DFT results

According to hybrid DFT (HSE06), orthorhombic Li2Tl3Br5 (lithium thallium bromide) [No. 71] has a calculated least direct gap of 3.33 eV, a calculated band gap with spin-orbit coupling of 2.66 eV and a calculated least direct gap with spin-orbit coupling of 2.79 eV.